Computed values

Calculations on tetragonal Nb3Te2 (I4/mmm) with optB86b-vdW yield an atomic volume of 22.4 A^3/atom. With r²SCAN0, we obtain for rhombohedral cadmium aluminate (R-3) an atomic volume of 13.2 A^3/atom.